crystal & symmetry & case & method & calculated E$_g$ [eV] \\
\hline
indium tin antimonide (InSnSb) & P6$_3$mc & +1.2% [0001] uniaxial strain & LDA & 0.00 \\
ordered AlAs$_{0.75}$Sb$_{0.25}$ & Pmm2 & external pressure of 4.5 GPa & DSH & 1.42 \\